DFT results

Q: What does r2SCAN give for Al occupying Si sites at the (131) twin plane in C54 TiSi2 (solute coverage 1.37 nm⁻², axes a < b < c)?
A: The nearest-neighbor Al-Si distance (shortest) is 2.54 angstrom, the nearest-neighbor Al-Ti distance (shortest) is 2.67 angstrom, the Bader charge of the Al solute is 1.16 e and the solute-induced expansion normal to the boundary (relative to the clean boundary) is 0.04 angstrom.